DFT results

Pb-substituted 4H-SiC (P63mc, dopant concentration 7.6×10²⁰ cm⁻³, 1.56% of C positions) (periodic supercell, dopant charge state q = 0, h site next to 4 Si, undoped r2SCAN cell parameters, site point group 3m, SOC not included) was studied in LAK on r2SCAN geometries (remark: not checked against measurements; another form is close in energy, and other methods may prefer it), where its doping-induced valence band edge shift (aligned at the host cores) equals -0.133 eV, its spectral weight retained by the valence band edge equals 83 %, its proportion of the VBM wavefunction residing on Pb equals 1.1 %, its shift of the conduction band minimum on doping, referenced to the host atomic cores equals -0.047 eV, its Bloch character retained by the conduction band edge equals 88 % and its lead character of the conduction band edge equals 2.2 %.
Within DFT (r2SCAN), substitutionally Ga-doped MgZnO2 (Pmc21), Ga_Zn on 3.12% of the Zn sites, 6.6×10²⁰ cm⁻³ (ordered alloy supercell, periodic charge-neutral doping, pristine r2SCAN lattice constants, SOC not included) (remark: not checked against measurements) is found to have a doping-induced valence band edge shift (aligned at the host cores) of -0.023 eV, a spectral weight retained by the valence band edge of 96 %, a proportion of the VBM wavefunction residing on Ga of 0.0 %, a shift of the conduction band minimum on doping, referenced to the host atomic cores of -0.068 eV, a Bloch character retained by the conduction band edge of 99 % and a gallium character of the conduction band edge of 2.2 %.
Within LAK on r2SCAN geometries, cubic BN (F-43m) with Be on 3.12% of the B sites (2.7×10²¹ cm⁻³) (periodic array of neutral dopants, at the undoped r2SCAN lattice, no spin-orbit coupling) (remark: not checked against measurements) is found to have a doping-induced valence band edge shift (aligned at the host cores) of 0.144 eV, a spectral weight retained by the valence band edge of 96 %, a proportion of the VBM wavefunction residing on Be of 1.8 %, a shift of the conduction band minimum on doping, referenced to the host atomic cores of 0.110 eV, a Bloch character retained by the conduction band edge of 99 % and a beryllium character of the conduction band edge of 1.3 %.
Within DFT (r2SCAN), α-Ga2O3 (R-3c) with Ti on 6.25% of the Ga sites (2.6×10²¹ cm⁻³) (periodic array of neutral dopants, at the undoped r2SCAN lattice, site symmetry 1, no spin-orbit coupling) (remark: not checked against measurements; another form is close in energy, and other methods may prefer it) is found to have a doping-induced valence band edge shift (aligned at the host cores) of -0.043 eV, a spectral weight retained by the valence band edge of 95 %, a proportion of the VBM wavefunction residing on Ti of 0.4 %, an Ev(minority spin) − Ev(majority spin) of 0.006 eV, a shift of the conduction band minimum on doping, referenced to the host atomic cores of 0.216 eV and a Bloch character retained by the conduction band edge of 94 %.
Within TASK on r2SCAN geometries, InGaZnO4 (R3m) with V on 11.1% of the In sites (1.4×10²¹ cm⁻³) (crystal with Ga and Zn in separate layers, periodic array of neutral dopants, at the undoped r2SCAN lattice, site symmetry m, no spin-orbit coupling) (remark: not checked against measurements; another form is close in energy, and other methods may prefer it; the relaxation didn't fully converge) is found to have a doping-induced valence band edge shift (aligned at the host cores) of -0.004 eV, a spectral weight retained by the valence band edge of 99 %, a proportion of the VBM wavefunction residing on V of 0.1 %, an Ev(minority spin) − Ev(majority spin) of 0.001 eV, a shift of the conduction band minimum on doping, referenced to the host atomic cores of 0.109 eV and a Bloch character retained by the conduction band edge of 95 %.
Within DFT (r2SCAN), cubic BN (F-43m) with Mg/(Mg+B) = 6.25% (5.3×10²¹ cm⁻³) (neutral dopants in a periodic supercell, undoped r2SCAN lattice parameters, without SOC) (remark: not checked against measurements) is found to have a doping-induced valence band edge shift (aligned at the host cores) of 0.334 eV, a spectral weight retained by the valence band edge of 74 %, a proportion of the VBM wavefunction residing on Mg of 2.8 %, a shift of the conduction band minimum on doping, referenced to the host atomic cores of 0.062 eV, a Bloch character retained by the conduction band edge of 95 % and a magnesium character of the conduction band edge of 4.6 %.